α-cristobalite SiO2(101) with 4.9 single silanols per nm², band of the N-C stretch of CH3 bonded to N (mixed with the N-C stretch of CH2 bonded to C and N; the higher in wavenumber of 2 such; one mode per cell) at the reacting site after the step O-H* + Hf(NEtMe)4 → O-Hf(NEtMe)3* + HNEtMe, 1.6 nm² cell | r2SCAN+rVV10 (remark: such values missed their lab check in r2SCAN+rVV10; the product may have lower forms) | harmonic wavenumber 1149 cm-1